{"formula": "initially clean Si(100)-p(2×2) (asymmetric dimers) with 0.8 HCl/nm² added", "case": "recoil ejection of H from the surface, outward normal impulse on the hydrogen atom, bound to 1 surface silicon atom and recessed 0.49 Å from the highest atom, 1.18 nm² simulation cell at 0 K", "xc": "r²SCAN", "remark": "Bader's method divides the host's own bonds unreliably", "avg. Bader charge (bonded Si neighbors, pre-kick) [e]": 0.76}